DFT results

Fe3Co4Ga (space group P4/mmm) / DFT-PBEsol / total magnetic moment per atom 1.8 μB per atom
RhZn7 (space group Fm-3m, no. 225) / DFT-HSE06 / calculated electronic band gap 0.0 eV